HSE06 predicts that Se substituting for P (Se_P) in BaIrP in P2_13, cubic (1 of 8 replaced) has an energy of substitution of 0.20 eV. r²SCAN+rVV10 predicts that Fe substituting for W (Fe_W) in hexagonal Si2W in P6_222, hexagonal (1 of 9 replaced) has an energy of substitution of 1.19 eV.